Calculated properties

[DFT-r2SCAN] amorphous In-Ga-Zn-O (In:Ga:Zn = 2:1:3), Zn atom (bonded to 4 O at 1.96 to 2.05 Å) (the lower in coupling of 2 such), undefected host, quenched structure no. 2 (remark: such values missed their lab check; a learned potential made the glass): ⁶⁷Zn quadrupole coupling C_Q (eQV_zz/h) = -18.7 MHz, asymmetry ηQ of the quadrupole coupling tensor = 0.26